Sb3S4 in P6_3/m was studied in hybrid DFT (HSE06), where its ΔH_f equals 0.01 eV per atom.